[PET-MAD-S 1.6 (machine-learned potential)] O6 Pb2 Sb1 V1 (space group #38) (remark: without LO-TO splitting): highest optical phonon frequency at Γ = 828 cm^-1
[DFT-PBEsol] Ca2 F1 Sb1 (space group #123): elastic modulus C44 = 28.67 GPa, Poisson's ratio (Voigt–Reuss–Hill average) = 0.218, longitudinal wave speed cL in a polycrystal = 4.986 km/s, polycrystalline shear wave velocity = 2.995 km/s, Debye temperature ΘD from the average sound velocity = 341.4 K
[HSE06@PBE] MgHgSe2 (space group Pm), +0.5% biaxial strain in the (001) plane: calculated minimum vertical band gap = 1.337 eV
[rev-vdW-DF2] GeBiSb3Te7 (space group P3m1), -0.8% uniaxial strain along [1-100]: volume per atom = 31.9 Å3/atom
[DFT-r2SCAN] HfNiSn (space group F-43m), on the lattice of HfPdSn: calculated minimum vertical band gap = 1.385 eV
[PET-OMat-S (machine-learned potential)] Hf1 Zn6 Zr1 (space group #107): lowest zone-center optical phonon frequency (negative if imaginary) = 65.60 cm^-1
[r2SCAN+D3(BJ)] Al1 Ba1 Si1 (space group #187), -1.5% biaxial (0001) strain at constant perpendicular cell length: near-Fermi-level density of states (DOS, window half-width ≈ 0.2 eV) = 0.461 states/eV per atom, average Fermi velocity = 4.928 10⁵ m/s, strain-induced change in total energy = 6.418 meV atom⁻¹, ⟨σ∥⟩ (tension positive) = -2.570 GPa
[r2SCAN+rVV10] L12 Pt3In (space group Pm-3m) (remark: doubtful: it includes the strain energy of another functional's geometry): formation energy from the elements = -0.44 eV atom⁻¹
[DFT-PBE] S1 Te1 V1 (space group #164) (remark: doubtful: it includes the strain energy of another functional's geometry): formation energy from the elements = -0.55 eV atom⁻¹
[DFT-r2SCAN] beta-K2CO3 (remark: doubtful): direction-averaged hole mass mh (harmonic mean) = 4.107 m_e
[PET-OMat-S (machine-learned potential)] Au1 B2 C2 Li1 (space group #164): volume per atom = 10.8 Å3/atom
[rVV10] Cd1 Pb1 Se2 (space group #99), at 1 gigapascals: volume per atom = 28.0 Å3/atom